Calculated properties

Formula, Symmetry, System, Theory, Result
cubic LiBaIrH₆, "F4̄3m, #216", -, r²SCAN, calculated density 4.98 g/cm^3; decomposition energy ΔEd (compound minus competing phases) 132 meV/atom; cohesive energy of the solid 3.24 eV atom⁻¹
NbNi4Ga3, Im-3m, -, r²SCAN, compression modulus 183 GPa
monoclinic ordered BiI₀.₅Br₀.₅, "C2/m, #12", -, r2SCAN+rVV10, "mh* along the heaviest direction 1.73 m_0; vertical energy spacing from the valence band edge to the next band below 0.44 eV; minimum interband spacing to the next-higher band over near-edge electron states 0.36 eV; minimum VB1–VB2 splitting over states near the VBM 0.35 eV; max(⟨me*⟩, ⟨mh*⟩) 0.48 m_0"
monoclinic CsKNaPO₄, "P2₁/m, #11", temperature: 300, "Boltzmann equation in PET-MAD, on a structure that the potential relaxed and DFT didn't", "coherence fraction κC/κL at 300 K (MLIP, BTE) 23 %; fraction of the scattering of heat-carrying phonons arising from four-phonon (4ph) processes at 300 K in a Boltzmann transport calculation with a machine learning interatomic potential (MLIP) 15 %; phonon MFP at 50% of cumulative κL at 300 K from the Boltzmann transport equation with an MLIP 8.3 nm"